First-principles data

1. UH2O4 [Cmce, #64], Pu incorporated on the U sublattice, 1-in-8 replacement: OFR2 M_tot per cell 2 μ_B, maximum spin magnetic moment on a single atom 2.151 μ_B
2. KCdN3O6 [R3, #146], Sr incorporated on the K sublattice, 1-in-4 replacement: DFT (PBEsol) M_tot per cell 1 μ_B, maximum spin magnetic moment on a single atom 0.057 μ_B
3. Li4Ca3Si2N6 [C2/m], neutral N interstitial, 30-atom cell: DFT (PBEsol) M_tot per cell 1 μ_B, maximum spin magnetic moment on a single atom 0.212 μ_B
4. ordered PuSe0.25S0.75 [Pm-3m, #221], neutral Pu vacancy (next to 6 S), 32-site supercell: HSEsol M_tot per cell 79.93 μ_B, maximum spin magnetic moment on a single atom 4.874 μ_B
5. Ni3V2O8 [Cmce, #64], Pd incorporated on the Ni sublattice (site 1 of 2), 1-in-6 replacement: DFT (PBEsol) M_tot per cell 10 μ_B, maximum spin magnetic moment on a single atom 1.489 μ_B
6. Ba3SiO5 [I4/mcm, #140], Re incorporated on the Si sublattice, 1-in-4 replacement: DFT-LDA M_tot per cell 1 μ_B, maximum spin magnetic moment on a single atom 0.574 μ_B
7. HgZn3Te4 [R3m], Bi substituting for Te (site 4 of 4), 1 in 16: DFT-LDA (remark: doubtful: the moment doesn't fit the electron count, so bands are partly filled on this k-mesh) M_tot per cell 0.509 μ_B, maximum spin magnetic moment on a single atom 0.153 μ_B
8. ilmenite-type LiNbO3 [R-3, #148], P incorporated on the O sublattice, 1-in-24 replacement: vdW-DF-cx M_tot per cell 1 μ_B, maximum spin magnetic moment on a single atom 0.603 μ_B
9. Ba2WO5 [Pnma, #62], vanadium incorporated on the W sublattice, 1-in-4 replacement: TM M_tot per cell 1 μ_B, maximum spin magnetic moment on a single atom 0.238 μ_B
10. MnFe2Ni2 [R-3m], Ru substituting for Fe, 1 in 14: HSE06 hybrid DFT (remark: doubtful) M_tot per cell 79.94 μ_B
11. AgZn2GaO4 [I-42m, #121], Co incorporated on the Ag sublattice, 1-in-4 replacement: SCAN+rVV10 (remark: doubtful: the moment doesn't fit the electron count, so bands are partly filled on this k-mesh) M_tot per cell 2.941 μ_B, maximum spin magnetic moment on a single atom 2.641 μ_B
12. ordered Sn0.5Ge0.5S0.5Se1.5 [P3m1, #156], Sb incorporated on the Ge sublattice (next to 6 Se), 1-in-6 replacement: rVV10 (remark: doubtful) M_tot per cell 0.093 μ_B, maximum spin magnetic moment on a single atom 0.008 μ_B
13. NpAsSe [P4/nmm, #129], neutral Np vacancy, 24-site supercell: HSE06 hybrid DFT M_tot per cell 24.66 μ_B, maximum spin magnetic moment on a single atom 3.518 μ_B
14. ordered GaP0.25As0.75 [P3m1, #156], neutral P-on-Ga antisite defect (site 7 of 8), 48-site supercell: PBEsol+D3(BJ) M_tot per cell 0.001 μ_B, maximum spin magnetic moment on a single atom 0.000 μ_B
15. VS2N3Cl2 [P-1, #2], neutral N vacancy (next to 1 S and 1 V), 32-site supercell: SCAN+rVV10 M_tot per cell 1 μ_B, maximum spin magnetic moment on a single atom 1.164 μ_B
16. Ca3MnNiO6 [R-3c], neutral O interstitial, 44-atom cell: r2SCAN meta-GGA (remark: not the ground state) M_tot per cell 20 μ_B, maximum spin magnetic moment on a single atom 2.564 μ_B
17. cation-ordered rock-salt Li3NbO4, Mn incorporated on the Li sublattice, 1-in-12 replacement: r2SCAN meta-GGA M_tot per cell 4 μ_B, maximum spin magnetic moment on a single atom 4.214 μ_B
18. Ta2O5 [Pmmn], Pt substituting for Ta, 25% Pt: DFT-LDA (remark: doubtful) M_tot per cell 0.260 μ_B, maximum spin magnetic moment on a single atom 0.105 μ_B
19. Mg3Cd4S4Se3 [P1, #1], P incorporated on the S sublattice (next to 1 Cd and 3 Mg), 1-in-8 replacement: r2SCAN meta-GGA M_tot per cell 0.999 μ_B, maximum spin magnetic moment on a single atom 0.308 μ_B
20. D022 VPt3 [I4/mmm, #139], In incorporated on the vanadium sublattice, 1-in-9 replacement: DFT (PBEsol) (remark: doubtful: two programs disagree under PBEsol) M_tot per cell 0.001 μ_B, maximum spin magnetic moment on a single atom 0.000 μ_B
21. wolframite-type MgMoO4 [P2/c, #13], Ga incorporated on the Mo sublattice, 1-in-4 replacement: r2SCAN+D3(BJ) M_tot per cell 3 μ_B, maximum spin magnetic moment on a single atom 0.791 μ_B
22. ordered Mg0.5Zn0.5S0.5Se0.5 [Pm, #6], Ga incorporated on the Zn sublattice (next to 1 S and 3 Se), 12.5% Ga-doped: HLE17 M_tot per cell 0.991 μ_B, maximum spin magnetic moment on a single atom 0.312 μ_B
23. rhombohedral graphite (C) [R-3m, #166], substitutional Cl, 3.12% Cl-doped: TPSS (remark: doubtful) M_tot per cell 0.486 μ_B, maximum spin magnetic moment on a single atom 0.043 μ_B
24. ordered GaSe0.5S0.5 [P-6m2, #187], Ge incorporated on the Ga sublattice (site 2 of 4), 1-in-24 replacement: r2SCAN+D3(BJ) (remark: doubtful) M_tot per cell 0.250 μ_B, maximum spin magnetic moment on a single atom 0.051 μ_B